## CCdFO3Rb (P-6c2, #188)
r2SCAN shifted to the HSE06 gap results
direct-transition absorption onset at α = 1 × 10⁴ cm⁻¹: 5.79 eV
theoretical onset–gap separation (E_onset − E_gap): 0.79 eV
direct-transition absorption onset at α = 10 × 10⁴ cm⁻¹: 6.58 eV
coefficient of direct absorption for 589 nm light: 0.00 per μm
photovoltaic efficiency limit of a 0.5 μm film from direct optical transitions: 0.0 %

## AsBi3 (R3m, #160)
r2SCAN+rVV10 results
plasma energy ħω_p: 1.76 eV
Fermi velocity vF (rms): 6.15 ×10⁵ m/s
product of resistivity and mean free path: 106 ×10⁻¹⁶ Ω m²
ħω_p,min: 1.68 eV
plasma frequency along the direction where it is highest: 1.80 eV
ρ × λ (best axis): 97.4 ×10⁻¹⁶ Ω m²

## švenekite (calcium dihydrogen arsenate)
DFT (r2SCAN) results
elastic constant C24: 12.3 GPa
elastic constant C25: 1.4 GPa
elastic constant C26: 1.0 GPa
elastic constant C34: 16.8 GPa
elastic constant C35: 1.0 GPa
elastic constant C36: 8.0 GPa

## AlLaMg (P6_3/mmc, #194)
DFT (r2SCAN) results
principal component of the electric field gradient at the lanthanum site: -10.0 ×10²¹ V/m²
La quadrupolar asymmetry parameter ηQ: 0.00
absolute value of the nuclear quadrupole coupling constant of lanthanum: 49.9 MHz
position of the highest-frequency peak in the lanthanum NQR spectrum: 10.7 MHz
principal component of the electric field gradient at the magnesium site: 0.17 ×10²¹ V/m²
Mg quadrupolar asymmetry parameter ηQ: 0.00

## GaSn2Y8 (C2/m, #12)
DFT (r2SCAN) results
magnetic moment: 0.05 μB/atom

## AlPtZn2 (Pmmn, #59)
DFT (r2SCAN) results
Bader volume averaged over Pt sites: 24.3 Å^3
Bader volume averaged over Zn sites: 12.7 Å^3
Bader volume averaged over Al sites: 7.2 Å^3

## O4PZr (Cm, #8)
DFT (r2SCAN) results
energy separation ΔE to the next valence band: 0.92 eV

## Bi3Cl4GdO4 (Pmm2, #25)
r2SCAN+rVV10 shifted to the HSE06 gap results
refractive index n along [100] at λ = 589 nm: 2.37
index of refraction along b at a wavelength of 589 nm: 2.38
refractive index nc at 589 nm: 2.24